Formula & System & Theory & Remark & Result \\
\hline
amorphous SiO$_2$ with 4.1 OH per 100 Å² of surface & reaction O-H* + HfCl4 → O-HfCl3* + HCl at a full inhibitor layer of butyl(dimethylamino)dimethylsilane (bound by SiMe2(nBu)(NMe2) + H* → SiC6H15* + C2H7N; 2.1 per nm²), 1.45 nm² periodic slab, gas held at 10 Pa & transition-state theory on rev-vdW-DF2//r2SCAN+rVV10 & not checked against measurements; an unconfirmed saddle; one patch of a glass that a learned potential made; the separated products may be too high; the slab has a lower form; with estimated vibrations & log10 of the net rate per site in s⁻¹, ignoring competing reactions (150 °C) -2.4; log10 of the net rate per site in s⁻¹, ignoring competing reactions (250 °C) -2.0; log10 of the net rate per site in s⁻¹, ignoring competing reactions (350 °C) -1.7 \\
clean Si(111)-2×2 with adatoms & band of the bend of SiH bonded to three Si (2 modes per cell) at the reacting site after the step GeH4(g) → GeH3* + H* (at an adatom and the nearest rest atom (bare Si and bare Si)), 1.5 nm² cell & GGA-PBEsol & not checked against measurements; the product may have lower forms & infrared intensity (per cell, field normal to the surface) 0.0 km/mol \\